Simulation summary

Q: What does optB88-vdW//r2SCAN+rVV10 give for the reaction [CO2]H* + RuO4 → [CO2]ORuO2(OH)* at a full inhibitor layer of HCOOH (bound by HCOOH + OH* → CHO2* + H2O; 1.4 per nm²), less one molecule per cell, on methylated amorphous SiO2 (a model of SiOCH), with 2.8 Si-CH3 and 1.4 OH per nm² (1.45 nm² cell) (remark: not checked against measurements; one patch of a glass that a learned potential made; the slab may have a lower form)?
A: The transition-state energy relative to the separated reactants is 0.25 eV, the energy barrier with respect to the adsorbed state is 0.90 eV and the reaction energy to the adsorbed products, relative to the separated reactants is -1.70 eV.

Q: What does rev-vdW-DF2//r2SCAN+rVV10 give for the reaction Hf(NEtMe)4 → Hf(NEtMe)3* + NEtMe* (Hf(NEtMe)4 = tetrakis(ethylmethylamido)hafnium) at a full inhibitor layer of pyridine (bound by pyridine → pyridine*; 2.5 per nm²) on clean Ru(0001) (1.57 nm² of surface per supercell) (remark: not checked against measurements; an unconfirmed saddle; the inhibitors move aside, over an unknown barrier)?
A: The transition-state energy relative to the separated reactants is 0.58 eV, the energy barrier with respect to the adsorbed state is 0.75 eV and the inhibitor-induced shift in transition-state energy (inhibited minus uninhibited surface, each at its best site) is 2.90 eV.